DFT results

- Ca2CdO3 (C2/m): G0W0@r²SCAN, before the exciton calculated G0W0 band gap without excitonic effects 4.44 eV